{"formula": "reaction Al(N(CH3)2)2(iPr-amd)* → Al(N(CH3)2)2* + iPr-amd* on Al/Cu-terminated η2-CuAl(001) (axes b < c < a)", "case": "iPr-amd: N,N'-diisopropylacetamidinate", "xc": "rev-vdW-DF2", "remark": "DFT didn't follow the whole path", "length of the breaking Al-N bond in the transition state [angstrom]": 2.51, "absolute value of the transition-state imaginary frequency, frozen slab [cm⁻¹]": 127, "q_ads(TS), net Bader charge [e]": -0.90, "ZPE correction to the forward barrier [eV]": -0.03}